| formula | space group | case | functional | remark | result |
|---|---|---|---|---|---|
| a single Ag adatom at an A step (with a square microfacet) of Zn(0001) | - | - | GGA-PBEsol | the same calculation in r2SCAN+rVV10 missed its lab check on metal adatoms | adatom adsorption energy at the lower step edge, referenced to the isolated atom (negative if bound) -2.833 eV |
| grain boundary diffusion of Zn in bcc Mo along the Σ3(112)[1-10] symmetric tilt boundary | - | - | RPBE | the same calculation in r2SCAN missed its lab check | segregation energy relative to the most stable site in bulk Mo (negative = favourable) -0.16 eV |
| (111) face of bare iridium | - | ordered monolayer of the alkyne C12H5F17 (R-C≡CH → RCC* + ½ H2, R = 1H,1H,2H,2H-perfluorodecyl), 2.62 molecules per nm², 1 per cell | rev-vdW-DF2 | not checked against measurements; a thicker slab probably binds a little more strongly | reaction energy per molecule relative to the uncoated surface and gas-phase molecules (negative = favorable) -2.47 eV; ΔE$_{rxn}$ per unit area (vs uncoated surface + gas, negative if exothermic) -6.5 eV/nm² |
| hydroxylated monoclinic HfO$_{2}$ (001) with a bridging OH density of 7.6 nm⁻² | - | reaction O-TaCl4* + H2O → O-TaCl3(OH)* + HCl (co-reactant's ligand exchange; following O-H* + TaCl5 → O-TaCl4* + HCl; the grafted Ta is bonded to two O of the surface), 1.06 nm² cell | rev-vdW-DF2//r²SCAN+rVV10 | not checked against measurements; other bonds change too | E(separated products) − E(separated reactants) 0.24 eV |
| O vacancy close to the Si(001)/SiO$_{2}$ interface | - | 1.3 Å into the amorphous SiO2 from interface 1, total charge 0, reaction: Si-Si + HF → Si-F + H-Si | HSE06 + transition-state theory with a kT/h prefactor | one path at one site in one model; not checked against measurements | log10 of the forward rate constant (s⁻¹) from the ZPE-corrected barrier at 125 °C -4.7; log10 of the forward rate constant (s⁻¹) from the ZPE-corrected barrier at 400 °C 2.7; log10 k$_{r}$ (s⁻¹, ZPE-corrected, T = 125 °C) -23.3; log10 k$_{r}$ (s⁻¹, ZPE-corrected, T = 400 °C) -8.3 |
| interstitial H near the interface of SiO2 on relaxed Si0.25Ge0.75(001) | - | 1.0 Å into the amorphous SiO2 from interface 2, bonded to 1 Ge + 1 Si at charge +1, bonded to 1 Si at charge -1 | HSE | one site in one model; its depth differs with its charge | net spin magnetic moment in charge state -1 0.00 μ_B; length of the shortest bond formed by the H atom, with Si, charge state -1 1.485 Å; intrinsic atomic orbital charge, H atom, q = -1 -0.20 e |
| low-cristobalite SiO$_{2}$(101) (single-silanol coverage: 4.9 nm⁻²) | - | gain peak (mostly the umbrella of CH3 bonded to Al; the higher in wavenumber of 2 such) in the infrared difference spectrum (after less before, reacting groups only, field normal to the surface, 20 cm-1 line width) of the step O-SiMe3* + [AlMe2(OiPr)]2 → O-Al2Me3(OiPr)2* + SiMe4 (earlier: SiMe3(NMe2) binds at O-H and loses NMe2 as HNMe2), 1.6 nm² cell | r²SCAN+rVV10 | not checked against measurements; the product may have lower forms | infrared intensity per cell of a single line as high as the gain peak 44 km/mol |
| orthorhombic NiSi | Pnma | In randomly substituted for Si, 3.1 per 100 lattice sites, or 6% of the Si sites | r²SCAN on PBEsol geometries | - | approximate percentage of the projected density of states at E$_{F}$ on Ni atoms 80 %; approximate percentage of the projected density of states at E$_{F}$ on Si atoms 18 %; approximate percentage of the projected density of states at E$_{F}$ on In atoms 2 % |